Calculated properties

Formula; Case; Theory; Remark; E(0/-1) − E_V, with E_V of amorphous Si3N4 [eV]
dangling-bond center on nitrogen bonded to two silicon atoms in the interfacial region of SiO2 on Si3N4; a-Si3N4 side of interface 1, d = 4.4 Å; TASK; "one site in one model; the glass itself may hold the carrier; the same calculation in HSE06 missed its lab check"; 0.67